We ran HSE06 on Na8As2Se (C2/m) and found that its calculated minimum direct energy gap is 0.86 eV and its calculated Eg^SOC is 0.80 eV.
When K3Tl3VBr8 (R-3m) is calculated with HSE06, the calculated electronic band gap is 3.53 eV.
When U2Pt2Sn (P42/mnm) is calculated with r²SCAN, the formation energy is -0.83 eV atom⁻¹.
When Ag2CuF5 (Pbam) is calculated with r2SCAN+U, the average net Bader charge per Ag atom is 1.04 e, the average net Bader charge per Cu atom is 1.47 e and the average net Bader charge per F atom is -0.71 e.
When SrSc4O6 (Cmcm) is calculated with r²SCAN, the EFG Vzz (Sr) is 4.56 ×10²¹ V/m², the asymmetry parameter η of the Sr EFG tensor is 0.90, the Sr quadrupolar coupling magnitude is 33.6 MHz and the position of the highest-frequency peak in the strontium NQR spectrum is 5.22 MHz.
We ran r²SCAN on Hf5ZnSb3 (P63/mcm) and found that its nearest-neighbour Hf–Zn distance is 2.71 Å, its first-neighbor distance r(Hf–Hf) is 2.87 Å and its nearest-neighbour Hf–Sb distance is 2.93 Å.
We ran r2SCAN+rVV10 on LiBa3US6 (R-3c) and found that its calculated minimum direct energy gap is 1.49 eV and its calculated Eg^SOC is 1.25 eV.
When Y6NiI10 (P-1) is calculated with r2SCAN+rVV10, the number of 4d electrons per yttrium atom in filled states is 2.0, the band center ε_4d − E_VBM of occupied Y states is -2.63 eV, the number of 3d electrons per nickel atom in filled states is 8.6, the band center ε_3d − E_VBM of occupied Ni states is -2.27 eV, the number of 5p electrons per iodine atom in filled states is 5.3 and the band center ε_5p − E_VBM of occupied I states is -3.99 eV.